At the DFT-HSE06 level, Pb21V7O27(PO4)7Te (#146) shows a computed minimum vertical gap between the valence and conduction bands of 3.32 eV.
According to DFT-HSE06, Li2Mg2Hg3Al2S9 (P1) has a computed minimum vertical gap between the valence and conduction bands of 2.90 eV.